Computed values

(110)-oriented monoclinic Cr5Mn surface in C2/m, 10.6 Å slab
functional: DFT (LDA)
remark: doubtful: it includes the strain energy of another functional's geometry
surface formation energy: 4.10 J m⁻²

tetragonal Ti5MnRh4 in P4/mmm
functional: hybrid DFT (HSE06)
remark: doubtful: it includes the strain energy of another functional's geometry
formation enthalpy: -0.71 eV per atom

SrS3, (100) film, about 13 Å thick
functional: vdW-DF-cx
E_vac − E_VBM: 5.38 eV

monoclinic TiNbAl6 in C2/m, neutral Al vacancy (next to 8 Al, 2 Nb and 2 Ti), 24-atom host supercell, chemical potentials taken from the elemental phases
functional: DFT (r2SCAN)
ΔEf: 2.58 eV